{"formula": "Ba2LaTaO6", "sg": "R-3", "case": "neutral O interstitial, 30-atom cell, from the pure elements", "xc": "MACE-MPA-0 (machine-learned potential)", "formation energy [eV]": 0.57}